a Ge vacancy near the interface of SiO2 on Si0.5Ge0.5(001) strained to Si, 9.1 Å into the Si0.5Ge0.5 from interface 2, at a site bonded to 2 Ge + 2 Si / HISS (remark: one site in one model; a nearby site is lower; a lower state of another sort isn't counted; not converged with the cell's size; the same calculation in HSE06 missed its lab check) / transition level above valence band of Si0.5Ge0.5 (-1/-2) 0.81 eV